{"compound": "Si(110), with one H on each top Si atom, then modified (added HF: 1.6 per nm²)", "system": "recoil ejection of F from the surface, kick along the outward normal to the F atom, which has 1 F-Si bond to the surface and is outermost, 1.25 nm² cell at 0 K, one trajectory after a recoil of 5.33 eV, the departing fragment being the kicked atoms with any ligands that hung on them, less any that have broken away", "method": "r²SCAN molecular dynamics", "remark": "may be off, as the trajectory didn't conserve energy well", "F_restore on the departing fragment, t = 7.59 fs [eV/Å]": 3.53, "F_restore on the departing fragment, t = 16.38 fs [eV/Å]": 3.98, "F_restore on the departing fragment, t = 31.38 fs [eV/Å]": 4.32, "F_restore on the departing fragment, t = 62.88 fs [eV/Å]": 3.42, "F_restore on the departing fragment, t = 109.38 fs [eV/Å]": 3.33, "F_restore on the departing fragment, t = 158.88 fs [eV/Å]": 3.42}
{"compound": "rearranged form of amorphous HfO2 with F, then modified (O replaced by 2 F: 3.3 per nm²)", "system": "recoil ejection of HfF from the surface, kick along the outward normal to the group HfF as a whole, which has 1 Hf-O and 5 Hf-F bonds to the surface and whose Hf lies 2.21 Å below the highest atom, 1.19 nm² cell at 0 K, one trajectory after a recoil of 15.31 eV, the departing fragment being the kicked atoms with any ligands that hung on them, less any that have broken away", "method": "r²SCAN molecular dynamics", "remark": "may be off, as the trajectory didn't conserve energy well; a learned potential made the glass", "F_restore on the departing fragment, t = 140.55 fs [eV/Å]": -2.10, "F_restore on the departing fragment, t = 164.54 fs [eV/Å]": -0.93, "F_restore on the departing fragment, t = 188.53 fs [eV/Å]": 0.70, "F_restore on the departing fragment, t = 209.53 fs [eV/Å]": 1.80, "F_restore on the departing fragment, t = 236.53 fs [eV/Å]": 2.78}